Computed values

Formula & Space group & Method & E$_{form}$ [eV/atom] \\
\hline
LuSH & P-6m2 & r²SCAN & -1.72 \\
hexagonal BaZnGa & P$\bar{6}$m2 & vdW-DF3-opt1 & -0.34 \\